{"compound": "C26H38N2", "space_group": "#2", "method": "r2SCAN+rVV10", "mean Bader basin volume (C) [Å³]": 9.3, "mean Bader basin volume (H) [Å³]": 7.0, "mean Bader basin volume (N) [Å³]": 12.1}
{"compound": "Y2RhIr", "space_group": "#225", "method": "r²SCAN", "mean Bader basin volume (Y) [Å³]": 14.0, "mean Bader basin volume (Rh) [Å³]": 23.7, "mean Bader basin volume (Ir) [Å³]": 27.8}